Within B2GP-PLYP-D3(BJ)//ωB97X-D3(BJ), the gas-phase dissociative electron attachment e⁻ + NiCpH → NiH + Cp⁻ (remark: not checked against measurements; spin-contaminated) is found to have a thermochemical threshold energy at 0 K of 1.29 eV. polar orthorhombic (Pca21) ZrO2 with In on 6.25% of the cation sites and compensating vacancies on 1.56% of the O sites (0 GPa, one Zr30In2O63 quasirandom supercell, lowest of the unconstrained ferroelectric switching paths found, 32 formula units) was studied in r2SCAN+rVV10 (remark: not checked against measurements), where its switching barrier equals 28.9 meV per formula unit.